Simulation summary

TiBr₃* -> TiBr₂* + Br* on γ-TiAl(110) with Al termination by RPBE//rev-vdW-DF2 (remark: this method puts whole depositions too far uphill; may include the slab's own magnetism) → reaction energy (each species adsorbed separately) 0.16 eV
the reaction Al(CH3)2Cl2* → Al(CH3)Cl2* + CH3* on Al/Co-terminated CoAl(110) by optB88-vdW//rev-vdW-DF2 (remark: this method puts whole depositions too far uphill; a bond is so stretched that an adsorbate may be little more than its pieces; a pose with a barely broken bond is lower) → reaction energy (each species adsorbed separately) -0.07 eV
the reaction RhCl(CO)2* + B* → Rh(CO)2* + BCl* on Rh(111) by RPBE//rev-vdW-DF2 (remark: this method puts whole depositions too far uphill) → reaction energy (each species adsorbed separately) -0.69 eV
hydrogenated amorphous silicon carbide (SiC:H) with 42% H (modelled as Si40C44H60), reaction Si-Si + H2 → Si-H + H-Si of one molecule with one Si-Si bond, at one 2.49 Å bond picked for a low product, with the attacked Si bonded to 3 C and 1 Si, and the leaving Si to 1 H, 2 C and 1 Si at angles of 96°, 107° and 119° to the bond by r2SCAN on r2SCAN+rVV10 geometries (remark: the same calculation in r2SCAN+rVV10 missed its lab check on reaction energies; the glass is a bond-switching model) → reaction energy (from the free gas and the empty glass, negative if favourable) -0.74 eV
dissociation of adsorbed CH₂C to adsorbed CH₂ and C on the Si termination of PtSi(011) (cell with b < a < c) by r2SCAN+rVV10//rev-vdW-DF2 (remark: not checked against measurements; the surface itself rearranges) → reaction energy (each species adsorbed separately) 1.18 eV
surface reaction CH₃CH(CH₂)O_ads → CH₃CH(CH)O_ads + H_ads on C54-type TiSi₂(131) terminated by both Si and Ti atoms (axis convention a < b < c) by r2SCAN+rVV10//rev-vdW-DF2 (remark: not checked against measurements) → reaction energy (each species adsorbed separately) 0.45 eV
decomposition of adsorbed Al(CH₃)Cl to adsorbed AlCl and adsorbed CH₃ on the Co(0001) surface by optB88-vdW//rev-vdW-DF2 (remark: this method puts whole depositions too far uphill) → reaction energy (each species adsorbed separately) -0.07 eV
2×1-reconstructed Si(100) with both atoms of each dimer terminated by one H apiece, reaction Si-H* + HfCp(NMe2)3 → Si-NMe2* + HfH(C5H5)(NMe2)2 (HfCp(NMe2)3 = (cyclopentadienyl)tris(dimethylamido)hafnium), 1.18 nm² surface unit cell by ωB97M-V//r2SCAN+rVV10 (remark: not checked against measurements) → reaction energy (from the separated reactants to the adsorbed products) -0.51 eV, reaction energy (from the separated reactants to the separated products) 0.24 eV, desorption energy of the gaseous product 0.75 eV
decomposition of adsorbed CH₃CH to adsorbed CH₃ and adsorbed CH on the Mo(321) surface by optB88-vdW//rev-vdW-DF2 (remark: not checked against measurements) → reaction energy (each species adsorbed separately) -0.85 eV
amorphous Si3N4 with 4.3 NH2 and 4.3 NH per nm², reaction [C6H4N3]* + MoO2Cl2 → Cl* + [C6H4N3]MoO2Cl at a full inhibitor layer of benzotriazole (bound by benzotriazole + NH2* → C6H4N3* + NH3; 3.4 per nm²), 1.16 nm² cell by HSE06-D3(BJ)//r2SCAN+rVV10 (remark: not checked against measurements; its edge-sharing tetrahedra may be unusually reactive; one patch of a glass that a learned potential made; the slab has a lower form) → reaction energy (from the separated reactants to the adsorbed products) 0.22 eV, reaction energy (from the separated reactants to the separated products) 0.87 eV
surface reaction CH₂CHCO_ads → CHCHCO_ads + H_ads on single-crystal Ru(0001) by r2SCAN+rVV10//rev-vdW-DF2 (remark: not checked against measurements) → reaction energy (each species adsorbed separately) -0.40 eV
reaction Ir(cod)* → Ir(cyclo[CH2CH2CHCHCH2CHCHCH])* + H* on Al/Ir-terminated IrAl(110), cod: 1,5-cyclooctadiene by r2SCAN+rVV10//rev-vdW-DF2 (remark: this method puts whole depositions too far uphill) → reaction energy (each species adsorbed separately) 0.05 eV
decomposition of adsorbed CHCC(O)CHCCC to adsorbed CHCC(O)CHC and adsorbed C2 on the Ir(211) surface by RPBE//rev-vdW-DF2 (remark: not checked against measurements) → reaction energy (each species adsorbed separately) -0.43 eV
elementary step SiH₂OC(CH₃)(CHC(CH₃)(O))* → SiHOC(CH₃)(CHC(CH₃)(O))* + H* over the Cu(111) slab by optB88-vdW//rev-vdW-DF2 (remark: not checked against measurements) → reaction energy (each species adsorbed separately) 0.15 eV
CH₃OH* → CH₂OH* + H* on the Si-terminated TaSi₂(101̄2) surface by r2SCAN+rVV10//rev-vdW-DF2 (remark: not checked against measurements) → reaction energy (each species adsorbed separately) -0.46 eV
biaxially strained Cl-covered Si(001)-(2×1), ε = −1.5%, reaction Sn (second layer) + Si (top layer) → Sn (top layer) + Si (second layer) (direct exchange between the top two layers; the two bonded atoms swap places directly, with no adatom or vacancy to help), surface cell area 2.29 nm² by RPBE//r2SCAN+rVV10 (remark: not checked against measurements) → reaction energy -0.12 eV